GGA-PBEsol run on AlYS₃ (Imma, #74) finished: hole conductivity effective mass (directional harmonic mean) = 0.592 m0
MS2 run on GaB₂N₂P (P3m1, #156) (remark: doubtful: it includes the strain energy of another functional's geometry) finished: ΔH_f = -0.27 eV atom⁻¹
GGA-PBEsol run on 33R-SiC (R3m), +3% uniaxial strain along [11-20] finished: calculated energy band gap = 1.52 eV; vs observed: unstrained SiC (33R, R3m): band gap 3.0 eV
LDA run on SbScSe₂Te (R3m, #160) finished: calculated lowest direct bandgap = 0.603 eV
LDA run on Al₆Re (Cmcm, #63) finished: DOS within ~0.4 eV of E_F = 0.242 states/eV per atom
HSE run on NaSrLaTeO6 (F-43m) finished: calculated lowest direct bandgap = 5.122 eV
PW91 run on B20 CoSi (P213), -1% biaxial strain in the (001) plane finished: energy relative to the unstrained structure = 2.888 meV per atom, direction-averaged in-plane stress σ_ip (positive for tension) = -4.027 GPa
GGA-PBE run on Pb₃NiZr₅ (P6₃/mcm, #193) finished: V/N = 22.0 Å^3/atom